HfTi3Se8 (P1) by rVV10 (remark: doubtful: it includes the strain energy of another functional's geometry) -> energy of mixing from HfSe2 and TiSe2 in the P21/c structure 8.767 meV/atom